Within PBE, a (010)-oriented Cu3AlIn2O6 surface (space group C2/m, #12) (film 14.2 angstroms in thickness) is found to have an E_vac − E_CBM of 3.66 eV.